Calculated properties

Task: estimate the LAK ΔSCF on r2SCAN geometries result for a Zn atom (with a share of the trapped electrons; neighbours O at 2.02, 2.05 and 2.08 Å; nearest metal Ga at 2.53 Å; 1.82 Å from the defect) at an O vacancy (charge 0; the missing O was bonded to 1 In, 1 Ga and 2 Zn; nearest metals Ga at 1.5 Å, Zn at 1.8 Å, In at 2.3 Å, Zn at 2.6 Å and Ga at 3.4 Å) in melt-quenched amorphous InGaZnO4 (quench rate 270 K/ps) (remark: not checked against measurements; a learned potential made the glass; the structure isn't a minimum in HSE06; includes a lasting rearrangement of the glass).
Answer: core-electron binding energy shift ΔCEBE of Zn 2p from the Zn mean in the defect-free film -0.25 eV

Task: estimate the r2SCAN ΔSCF on r2SCAN+rVV10 geometries result for a Mo atom (in Cl4Mo; bonded to 4 Cl, and to 4 Al of the surface) of the adsorbed product of the step MoCl5 → MoCl4* + Cl* on clean (111) surface of aluminum (coverage = 0.91/nm2) (remark: its lab check passed, but had no case like this; its calibration, in a metal, may not carry over; the product may have lower forms; about the mean of a spin-split line; less sure for a transition metal in a compound).
Answer: Mo 3d5/2 XPS peak position on a Fermi-referenced binding-energy scale calibrated with one measured line 227.87 eV

Q: What does harmonic transition-state theory on rev-vdW-DF2 give for the dissociation step *RuH(PF3) → *RuH + *PF3 on the (0001) facet of Ru (remark: this method missed its lab check on barriers; a bond is so stretched that an adsorbate may be little more than its pieces; a ligand is bound by another atom than usual; the barrier may be far too high, as the path may not begin at the reactant's lowest pose; the path may not begin at the reactant's pose; the saddle is mainly another motion than the bond's breaking)?
A: The log10 of the rate constant of the forward reaction in s⁻¹ at 200 °C is 7.1, the log10 of the rate constant of the forward reaction in s⁻¹ at 300 °C is 8.0 and the log10 of the rate constant of the forward reaction in s⁻¹ at 400 °C is 8.7.

Q: What does DFT-HSE06 give for Er on the Si site in tetragonal GeSi3 (P-4m2) (at the 2g position of the ordered alloy, a site surrounded by 2 Si and 2 Ge atoms at 2.38 Å on average) (remark: a further charge may be stable; this method missed its lab check)?
A: The maximum stable charge state, q_max is 1 e and the lowest stable defect charge state is -1 e.

Task: estimate the ωB97M-V//ωB97X-D3(BJ) result for gaseous B(OiPr) (name: isopropoxoboron).
Answer: contribution of boron 2s atomic orbitals to the molecular orbital that loses an electron on vertical ionization 66 %, contribution of boron 2p atomic orbitals to the molecular orbital that loses an electron on vertical ionization 24 % and root-mean-square orbital radius r_rms of the electron removed by vertical ionization 1.3 Å

Q: What does r2SCAN+rVV10 give for a Co atom (bonded to 7 C, and to Si of the surface) of intact adsorbed CoCp(CO)2 on Si-terminated bare CoSi2(111) surface (outermost trilayer Si-Co-Si) (coverage = 0.91/nm2) (remark: partly dissociated, with a bond stretched by over 18%)?
A: The shortest Co–C bond length is 1.73 Å, the largest bonded Co–C distance is 2.14 Å, the interatomic distance of the Co-Si bond (adsorbate to substrate) is 2.34 Å and the Δz above the uppermost heavy atom of the adsorbate-free surface is 2.2 Å.

Q: What does ωB97M-V//r2SCAN+rVV10 with a CCSD(T) cluster correction give for the reaction O-SiMe2(NMe2)* + MeOH → O-SiMe2(OMe)* + HNMe2 (co-reactant's ligand exchange; following O-H* + SiMe2(NMe2)2 → O-SiMe2(NMe2)* + HNMe2; the grafted Si is bonded to one O of the surface) on alpha-cristobalite SiO2 (101) surface, single silanol coverage 4.9 /nm² (1.63 nm² supercell) (remark: r2SCAN+rVV10 missed its lab check on barriers; a higher saddle may lie on the way; the by-product is still bonded)?
A: The E_a,rev (from adsorbed products) is 0.21 eV.

Q: What does r2SCAN+rVV10 give for the reaction SiCl2(g) + H* → SiHCl2* (insertion in a surface bond) at a surface Si atom on H-covered Si(001)-2×1, strained by +1.5% in its plane (2.44 nm² supercell)?
A: The ZPE contribution to the surface reaction barrier E_a, referenced to the adsorbed reactant is -0.02 eV, the ZPE(TS) − ZPE(separated reactants) is -0.01 eV, the zero-point energy correction to the adsorption energy before reaction is 0.02 eV and the zero-point vibrational contribution to the energy of reaction, with the separated reactants as the zero of energy and the product as the final state is 0.07 eV.

Task: estimate the rev-vdW-DF2//r2SCAN+rVV10 result for the reaction [C5H7O2]* + HfCp(NMe2)3 → NMe2* + [C5H7O2]Hf(C5H5)(NMe2)2* (HfCp(NMe2)3 = (cyclopentadienyl)tris(dimethylamido)hafnium) at a full inhibitor layer of acetylacetone (enol) (bound by Hacac + OH* → C5H7O2* + H2O; 3.3 per nm²) on a-HfO2 with a surface OH coverage of 6.7 per nm² (surface cell area 1.19 nm²) (remark: not checked against measurements; a higher saddle may lie on the way; from a constrained structure, not a true saddle; one patch of a glass that a learned potential made).
Answer: transition-state energy relative to the separated reactants 1.66 eV and E_TS − E_IS, with the adsorbed state as initial state (IS) 2.27 eV

Q: What does DFT (LDA) give for vacancy-compensated Sr-doped HfO2 (monoclinic, P21/c) with 3.12% Sr on cation sites and 1.56% vacancies on O sites (epitaxially strained to the (001) plane of the polar phase at +1% biaxial strain, in its own lowest-energy orientation, single Hf31SrO63 SQS) (remark: not checked against measurements)?
A: The average clamped static dielectric constant is 18.0, the static ε^S_33 in the film frame, long axis along the normal and twofold axis in the plane is 15.0, the ⟨ε_∞⟩ is 4.95, the minimum principal value of the static relative permittivity tensor at fixed strain is 14.7, the middle principal static relative permittivity at fixed strain is 19.4 and the highest principal static k value at fixed strain is 19.9.

Task: estimate the LAK on r2SCAN geometries result for an O atom (bonded to 2 Ga and 2 Zn at 1.91 to 2.07 Å) in amorphous Ga-Zn mixed oxide with a molar Ga-to-Zn ratio of 2:1 (defect-free, melt-quenched sample 2) (remark: such values missed their lab check; a learned potential made the glass; the sign means little, as η is near 1).
Answer: ¹⁷O QCC (C_Q) 2.46 MHz

Q: What does DFT-HSE06 give for the vacancy-vacancy pair (V_{Si}–V_{Si}) in zinc blende SiGe (ordered alloy, total magnetic moment 1 μB for q = +1 and 0 μB for q = 0) (remark: the same atoms are lower as another defect; it has rearranged away from the named sites; the spin is unsure; may be a broken-symmetry spin state; such values missed their lab check)?
A: The emission FWHM at 0 K for electron capture in charge state +1 is 0.10 eV.

Task: estimate the r2SCAN+rVV10 result for the etch step (*N)2(*NH)SiF + HF(g) + HF(g) → (*N)(*NH)SiF2 + *NH + HF(g) (HF breaking the Si-N back bond (to *N), with a second HF as the proton's relay) on β-Si3N4(0001) with 6.0 NH2 and 6.0 NH per nm² (1.50 nm² cell) (remark: the saddle covers only part of the step).
Answer: Bader charge of the reacting Si atom in the activated complex 3.27 e and Bader charge of the reacting N atom in the activated complex -1.94 e

Task: estimate the rev-vdW-DF2 result for Mo(cyclo[CCHCHCHCHCH])(C6H6) adsorbed on Si-terminated Mo3Si(110).
Answer: shortest Mo-Si distance (adsorbate Mo, surface Si) 2.61 Å, shortest molybdenum-molybdenum bond from adsorbate to surface 2.69 Å, shortest C-Mo distance (adsorbate C, surface Mo) 2.34 Å, longest Mo-C bond length in the adsorbate 2.36 Å and length of the longest C-C bond within the adsorbed species 1.43 Å

Q: What does DFT-r2SCAN give for the F-vacancy pair (F_{O}–V_{N}) in sinoite (disilicon dinitride oxide) (charge state -2) (remark: such values missed their lab check)?
A: The ΔE_B(N 1s) w.r.t. perfect bulk (initial-state approx., 1 atom, 4.0 Å from defect center) is -1.03 eV, the ΔE_B(O 1s) w.r.t. perfect bulk (initial-state approx., 1 atom, 4.3 Å from defect center) is -1.06 eV, the ΔE_B(N 1s) w.r.t. perfect bulk (initial-state approx., 1 atom, 4.5 Å from defect center) is -1.84 eV and the ΔE_B(O 1s) w.r.t. perfect bulk (initial-state approx., 1 atom, 4.5 Å from defect center) is -1.10 eV.

Task: estimate the rev-vdW-DF2 result for the reaction cyclo[C(CH2CH3)(SiH)CHCHCHCH]* → cyclo[C(CH2CH3)(Si)CHCHCHCH]* + H* on Ni/Si-terminated NiSi(010) (axes b < a < c).
Answer: breaking Si-H bond distance at the TS 2.01 Å, magnitude of the imaginary frequency at the transition state in the rigid-slab approximation 85 cm^-1, net Bader charge of the adsorbate at the transition state -1.25 e and ZPE(TS) − ZPE(reactant state) -0.09 eV

Q: What does HSE06-D3(BJ)//r2SCAN+rVV10 give for the reaction [C4H10O3P]* + Mo(CO)6 → [C4H10O3P]Mo(CO)5* + CO at a full inhibitor layer of butylphosphonic acid (bound by BuPO3H2 + OH* → PC4H10O3* + H2O; 5.4 per nm²), less one molecule per cell, on a-Al2O3 with a surface OH coverage of 7.2 per nm² (surface cell area 1.11 nm²) (remark: not checked against measurements; one patch of a glass that a learned potential made; the reference layer relaxed to a lower form; the slab has a lower form)?
A: The energy of the adsorbed products relative to the separated reactants is 1.20 eV and the reaction energy from the separated reactants to the separated products is 1.21 eV.

Task: estimate the DFT-r2SCAN result for interstitial Na in cubic Y2O3 (Ia-3) (remark: this charge state isn't settled).
Answer: Bader charge on Na for defect charge state q = +1 0.82 e and Bader charge on Na for defect charge state q = -1 0.83 e

Task: estimate the r2SCAN+rVV10 result for the reaction Ru(tmm)(CO)3 → Ru(tmm)(CO)2* + CO* (Ru(tmm)(CO)3 = tricarbonyl(trimethylenemethane)ruthenium) at a full inhibitor layer of 2,2,6,6-tetramethyl-3,5-heptanedione (enol) (bound by Hthd → C11H19O2* + ½ H2; 1.3 per nm²), less one molecule per cell, on bare Cu(111) (1.48 nm² cell) (remark: an unconfirmed saddle; the inhibitors move aside, over an unknown barrier).
Answer: interatomic distance between the reacting ruthenium and carbon atoms at the transition state 2.61 Å and interatomic distance between the reacting carbon and copper atoms at the transition state 1.88 Å

Task: estimate the RPBE on rescaled rev-vdW-DF2 geometries result for substitutional Mg at the Si site 0.6 Å below the Co/Si-terminated CoSi(100) surface (remark: the same calculation in rev-vdW-DF2 missed its lab check on pure metals; the clean slab may be magnetic).
Answer: substitution energy of Mg for Si relative to bulk Mg and bulk Si 1.00 eV

Q: What does optB88-vdW//rev-vdW-DF2 give for Al(CH3CH(CH2)CH3)F2 adsorbed on Al/Rh-terminated RhAl(110) (remark: the same calculation in rev-vdW-DF2 missed its lab check on binding energies)?
A: The adsorption Gibbs free energy ΔG_ads(T, p) at T = 200 °C and p = 10 Pa, harmonic approximation is -0.72 eV, the adsorption Gibbs free energy ΔG_ads(T, p) at T = 300 °C and p = 10 Pa, harmonic approximation is -0.43 eV and the adsorption Gibbs free energy ΔG_ads(T, p) at T = 400 °C and p = 10 Pa, harmonic approximation is -0.15 eV.

Task: estimate the r2SCAN+rVV10 result for the reaction Sb (adatom) + As (top layer) → Sb (top layer) + As (adatom) (an adatom's exchange into the top layer) on unpassivated clean InAs(110) surface (1.57 nm² supercell).
Answer: zero-point energy correction to the activation energy 0.00 eV and change in the calculated reaction energy on including ZPE 0.00 eV

Q: What does ωB97M-V/SMD//B3LYP-D4 with no outer waters give for [Mg(H3SiO4)(H2O)5]⁺ in aqueous solution (octahedral, singlet, ligand bound by 1 O, protonated at O ×3; ligand, in any protonation state: silicate)?
A: The Wiberg bond index between Mg and the ligand O atom is 0.12 and the Wiberg bond index between magnesium and the aqua ligand is 0.09.

Q: What does ωB97M-V//ωB97X-D3(BJ) give for the gas-phase dissociation InMeF → InMe + F (remark: not checked against measurements)?
A: The bond cleavage energy at 0 K is 3.64 eV.